Formula & Space group & Method & Calculated E$_{g}$ (direct) [eV] \\
\hline
PbZrO3 & Amm2 & HSEsol & 3.877 \\